Task: estimate the HSE06 hybrid DFT result for GeMoO6Zn (space group P-421m, tetragonal).
Answer: volume per atom 14.2 Å3/atom

Q: What does r2SCAN meta-GGA give for CdHg5Nb3Ta18Ti3 (space group Cm, monoclinic)?
A: The volume per atom is 18.5 Å3/atom.

Q: What does r2SCAN meta-GGA give for GeO5TiZn (space group Cc, monoclinic) (ISPIN = 1)?
A: The volume per atom is 10.1 Å3/atom.

Task: estimate the optB86b-vdW result for AlGeS3 (space group R-3, rhombohedral).
Answer: volume per atom 19.9 Å3/atom